DFT results

- MgSnS2 in P4/nmm, at 6 GPa: optB88-vdW mean electron mass 0.38 electron masses
- anatase-type zirconium oxide, -3% biaxial strain in the (110) plane, other dimensions held: PBEsol mean electron mass 0.56 electron masses
- Sn2HfTiO6 in Amm2, +1.2% uniaxial strain along [001]: LAK (remark: doubtful) mean electron mass 1.29 electron masses
- ScTaPd2Pb2 in R3m: BLYP mean electron mass 0.60 electron masses